DFT results

crystal  case  method  remark  principal ¹⁴N hyperfine value (smallest in size) [MHz]  principal ¹⁴N hyperfine value (middle in size) [MHz]  principal ¹⁴N hyperfine value (largest in size) [MHz]  core-polarization part of the isotropic ¹⁴N hyperfine coupling [MHz]
β-silicon nitride  arsenic substitutional on silicon (As_Si), charge -2, spin 1/2, about C1 symmetry, nucleus: N with 3 Si at 1.72 to 1.75 Å, 3.06 Å from the atom with the most spin  HSE06  this charge is never the stable one  3.90  3.96  9.50  -1.66